With r²SCAN+rVV10, we obtain for Ta2SiO7 [#4] a formation energy of -3.1 eV atom⁻¹.